Compound, Method, Remark, Thermodynamic energy threshold E_thr at 0 K [eV]
gas-phase ion-pair formation e⁻ + SbCl3(OMe2) → SbCl2(OMe2)⁺ + Cl⁻ + e⁻, r²SCAN-D4//ωB97X-D3(BJ), not checked against measurements, 6.58